DFT results

WC run on hexagonal LaCuGe (P-6m2, hexagonal), +0.75% biaxial strain in the (0001) plane (remark: without LO-TO splitting) finished: highest optical phonon frequency at Γ = 212 cm-1
DFT-PBEsol run on hexagonal CeZnIn (P63/mmc, hexagonal), +1.5% biaxial strain in the (11-20) plane finished: strain component in the direction normal to (11-20) = -0.891 %
PET-OMat-S (machine-learned potential) run on triclinic ordered GaTeCl0.5Br0.5 (P-1, triclinic), P-1 order with 100% unlike pairs (remark: doubtful: it includes the strain energy of another functional's geometry) finished: relative energy E_rel (reference: Cm ordering) = -0.293 meV per atom
HSE03 run on tetragonal Pt6NiBi (P4/mmm, tetragonal) (remark: doubtful) finished: mean atomic volume = 15.9 Å^3/atom
DFT-r2SCAN run on Pd2NiSiGe2 (P-4m2) finished: mean atomic volume = 14.7 Å^3/atom
DFT-r2SCAN run on tetragonal LaPtIn4Ga2 (P4/mmm, tetragonal), +3% biaxial strain in the (001) plane finished: mean atomic volume = 23.6 Å^3/atom
Stillinger-Weber (force field) run on monoclinic ordered Cd0.75Zn0.25Se0.75Te0.25 (Pm, monoclinic) (remark: without LO-TO splitting) finished: highest optical phonon frequency at Γ = 302 cm-1
optB88-vdW run on tetragonal IrMn8 (I4/mmm, tetragonal) (remark: not the ground state; doubtful) finished: calculated E_g = 0.00 eV
MACE-MPA-0 (machine-learned potential) run on cubic RuNiPtAl (F-43m, cubic) finished: E_form = -0.24 eV atom⁻¹
SevenNet-l3i5 (machine-learned potential) run on TiNb2Mo9 (Immm) finished: E_form = -0.11 eV atom⁻¹
DFT-HSE06 run on orthorhombic TaRh2 (Immm, orthorhombic) finished: E_form = -0.59 eV atom⁻¹
DFT-PBEsol run on L21 MnIr2Si finished: near-Fermi-level density of states (DOS, window half-width ≈ 0.2 eV) = 0.585 states/eV per atom, mean Fermi velocity ⟨v_F⟩ = 2.980 10⁵ m/s, DOS spin polarization near E_F = 3.79 %, largest single-site spin moment (m_max) = 3.586 μ_B